Calculated properties

Crystal; Space group; Theory; Result
SrIrSb; C2/m; r2SCAN+rVV10; "mean Bader effective charge Q_B of Sr 1.41 e; mean Bader effective charge Q_B of Ir -1.15 e; mean Bader effective charge Q_B of Sb -0.26 e"
SrCa2Pd9; R-3m; r2SCAN; "mean Bader effective charge Q_B of Sr 1.42 e; mean Bader effective charge Q_B of Ca 1.39 e; mean Bader effective charge Q_B of Pd -0.47 e"
monoclinic RbLiWS₄; P2₁/m; r2SCAN+rVV10; "mean Bader effective charge Q_B of Rb 0.86 e; mean Bader effective charge Q_B of Li 0.89 e; mean Bader effective charge Q_B of W 1.80 e; mean Bader effective charge Q_B of S -0.89 e"
Sr2Pd4Sn3; Cmce; r2SCAN; "mean Bader effective charge Q_B of Sr 1.36 e; mean Bader effective charge Q_B of Pd -0.77 e; mean Bader effective charge Q_B of Sn 0.12 e"
triclinic Cs₃B₃Se₁₀; P1̄; r2SCAN+rVV10; "mean Bader effective charge Q_B of Cs 0.81 e; mean Bader effective charge Q_B of B 0.86 e; mean Bader effective charge Q_B of Se -0.50 e"
BiGaO3; Pcca; r2SCAN; "mean Bader effective charge Q_B of Bi 1.96 e; mean Bader effective charge Q_B of Ga 1.95 e; mean Bader effective charge Q_B of O -1.30 e"
trigonal Eu₃P₆O₆N₈; P3̄; r2SCAN; "mean Bader effective charge Q_B of Eu 1.67 e; mean Bader effective charge Q_B of P 3.70 e; mean Bader effective charge Q_B of O -1.57 e; mean Bader effective charge Q_B of N -2.22 e"
monoclinic PbAl₂Cl₈; C2/c; r2SCAN+rVV10; "mean Bader effective charge Q_B of Pb 1.37 e; mean Bader effective charge Q_B of Al 2.46 e; mean Bader effective charge Q_B of Cl -0.79 e"
orthorhombic La₆Si₂Sb; Immm; r2SCAN; "mean Bader effective charge Q_B of La 0.84 e; mean Bader effective charge Q_B of Si -1.57 e; mean Bader effective charge Q_B of Sb -1.90 e"
monoclinic Sr₃Ce₂ZrP₆; C2/m; r2SCAN+rVV10; "mean Bader effective charge Q_B of Sr 1.42 e; mean Bader effective charge Q_B of Ce 1.71 e; mean Bader effective charge Q_B of Zr 1.93 e; mean Bader effective charge Q_B of P -1.60 e"
monoclinic Rb₂NaUTe₄; P2/m; r2SCAN+rVV10; "mean Bader effective charge Q_B of Rb 0.78 e; mean Bader effective charge Q_B of Na 0.85 e; mean Bader effective charge Q_B of U 1.79 e; mean Bader effective charge Q_B of Te -1.05 e"
orthorhombic BaSm₂ZnO₅; Pnma; r2SCAN; "mean Bader effective charge Q_B of Ba 1.55 e; mean Bader effective charge Q_B of Sm 2.13 e; mean Bader effective charge Q_B of Zn 1.23 e; mean Bader effective charge Q_B of O -1.41 e"
rhombohedral CaYbPBr; R3m; r2SCAN+rVV10; "mean Bader effective charge Q_B of Ca 1.44 e; mean Bader effective charge Q_B of Yb 1.45 e; mean Bader effective charge Q_B of P -2.00 e; mean Bader effective charge Q_B of Br -0.89 e"
orthorhombic Y₅ScZn₄; Pmmm; r2SCAN; "mean Bader effective charge Q_B of Y 1.30 e; mean Bader effective charge Q_B of Sc -0.19 e; mean Bader effective charge Q_B of Zn -1.54 e"
rhombohedral AgBi₂PtO₆; R3; r2SCAN; "mean Bader effective charge Q_B of Ag 0.69 e; mean Bader effective charge Q_B of Bi 2.03 e; mean Bader effective charge Q_B of Pt 1.64 e; mean Bader effective charge Q_B of O -1.06 e"
Na2Al2Te3S; C2; r2SCAN+rVV10; "mean Bader effective charge Q_B of Na 0.85 e; mean Bader effective charge Q_B of Al 2.12 e; mean Bader effective charge Q_B of Te -1.44 e; mean Bader effective charge Q_B of S -1.62 e"